[r²SCAN] Ga1 Ni1 Sn1 (I4/mmm, tetragonal), neutral Ni vacancy, Ni-rich: defect formation enthalpy ΔH_f = 1.03 eV
[r²SCAN] FeB-type hafnium monosilicide, neutral Hf vacancy, Hf-rich: defect formation enthalpy ΔH_f = 3.65 eV
[r2SCAN+rVV10] Cd2ZnSe2S (Cmc21), neutral Se vacancy, Se-rich: defect formation enthalpy ΔH_f = 2.91 eV
[r2SCAN+U] NiSiO3 (C2/c), neutral Ni vacancy, Ni-rich: defect formation enthalpy ΔH_f = 4.85 eV
[r2SCAN+U] Fe1 Ge2 O7 Y1 (C2/m, monoclinic), neutral O vacancy, O-rich: defect formation enthalpy ΔH_f = 3.76 eV
[r²SCAN] Ba1 Ge1 O9 Si2 Ti1 (Ama2, orthorhombic), neutral O vacancy, O-rich: defect formation enthalpy ΔH_f = 3.59 eV
[r²SCAN] Heusler Pd2MnAl (Fm-3m), neutral Mn vacancy, Mn-rich: defect formation enthalpy ΔH_f = 1.34 eV
[r²SCAN] Cu2ZnSiTe2S2 (C2), neutral Te vacancy, Te-rich: defect formation enthalpy ΔH_f = 2.18 eV
[r²SCAN] Ga1 O3 Sc1 (C2/m, monoclinic), neutral O vacancy, O-rich: defect formation enthalpy ΔH_f = 4.82 eV
[PBEsol] B2 Ir2 La3 N3 (I4/mmm, tetragonal), neutral N vacancy, N-rich: defect formation enthalpy ΔH_f = 2.49 eV
[r²SCAN] TlZn3GaO6 (R3m), neutral Zn vacancy, Zn-rich: defect formation enthalpy ΔH_f = 6.27 eV
[r2SCAN+U] Ce1 Mn1 Na2 O4 (I-4m2, tetragonal), neutral Mn vacancy, Mn-rich: defect formation enthalpy ΔH_f = 1.90 eV
[r²SCAN] La6Ir3Pt (P21/m), neutral Ir vacancy, Ir-rich: defect formation enthalpy ΔH_f = 1.74 eV
[r2SCAN+rVV10] F6 Mg2 Mn1 (P-31m, trigonal), neutral Mn vacancy, Mn-rich: defect formation enthalpy ΔH_f = 5.91 eV
[r²SCAN] Ag1 La2 Ni2 (Cmmm, orthorhombic), neutral Ni vacancy, Ni-rich: defect formation enthalpy ΔH_f = 0.49 eV
[r²SCAN] Pd4 Sr2 Zn5 (Fmmm, orthorhombic), neutral Zn vacancy, Zn-rich: defect formation enthalpy ΔH_f = 1.30 eV
[r²SCAN] BiCuTe2 (Pnma), neutral Bi vacancy, Bi-rich: defect formation enthalpy ΔH_f = 1.25 eV
[r2SCAN+rVV10] emplectite BiCuS2, neutral S vacancy, S-rich: defect formation enthalpy ΔH_f = 1.90 eV
[r²SCAN] Co1 Fe7 (Im-3m, cubic), neutral Fe vacancy, Fe-rich: defect formation enthalpy ΔH_f = 1.86 eV
[r2SCAN+U] Np1 O4 Rb2 (I4/mmm, tetragonal), neutral O vacancy, O-rich: defect formation enthalpy ΔH_f = 3.56 eV
[r2SCAN+rVV10] Cd1 K2 Te2 (Ibam, orthorhombic), neutral Te vacancy, Te-rich: defect formation enthalpy ΔH_f = 2.61 eV
[r²SCAN] Co3 O8 Zn2 (C2/m, monoclinic), neutral O vacancy, O-rich: defect formation enthalpy ΔH_f = 2.01 eV
[r²SCAN] ilmenite CdTiO3 (R-3), neutral Cd vacancy, Cd-rich: defect formation enthalpy ΔH_f = 5.35 eV
[r²SCAN] O10 Sn1 Ti4 (P-421m, tetragonal), neutral O vacancy, O-rich: defect formation enthalpy ΔH_f = 4.12 eV